Within DFT (PBEsol), orthorhombic Sr$_{2}$Bi$_{2}$O$_{7}$ in #74 (uniaxially strained by -2.4% along [001]) is found to have a lowest optical phonon at the zone centre (negative if imaginary) of 32.51 cm⁻¹. HgAsAlSeTe3 in P1 was studied in PBEsol+D3(BJ) (remark: doubtful), where its hole mass (harmonic mean over directions) equals 0.859 m_e. rhombohedral H$_{4}$PbNCl$_{3}$ in #146 was studied in r2SCAN meta-GGA, where its volume equals 19.6 Å³/atom. Ga3Al2N4As in Cm was studied in DFT-LDA, where its density of states within about 0.2 eV of the Fermi level equals 0.041 states/eV per atom. cubic PtCu$_{3}$ in #221 (biaxially strained by +1.2% in the (001) plane) was studied in MEAM (force field), where its energy relative to the unstrained cell equals 1.443 meV/atom and its mean in-plane stress, positive in tension equals 1.480 GPa. tetragonal ordered In$_{0.8}$Ga$_{0.2}$P in #82 was studied in DFT-LDA, where its volume equals 23.8 Å³/atom. Within DFT (PBEsol), rhombohedral SrMgS$_{2}$O$_{8}$ in #148 is found to have an elastic constant C33 of 77.57 GPa, an elastic constant C44 of 40.43 GPa, a Poisson's ratio (Hill average) of 0.241, a longitudinal speed of sound in a polycrystal of 5.541 km/s, a transverse speed of sound in a polycrystal of 3.237 km/s and an elastic Debye temperature of 470.7 K. Within r2SCAN meta-GGA, tetragonal SrRhCoP$_{2}$ in #119 is found to have a formation energy of -0.92 eV/atom. Ti3Cu in Fm-3m was studied in r²SCAN-L (remark: doubtful: the cells may be in different spin or electronic states, so their differences needn't come from the stated change), where its formation energy equals 0.04 eV/atom. Within EAM (force field), TiTaMo2 in F-43m is found to have a bulk modulus of 208 GPa. Co3Pt3Ni2 in Fmmm was studied in r2SCAN meta-GGA, where its mean distance from Pt to its 12 nearest neighbours equals 2.625 Å. tetragonal MgLa$_{2}$ in #123 was studied in DFT-LDA, where its theoretical band gap equals 0.00 eV.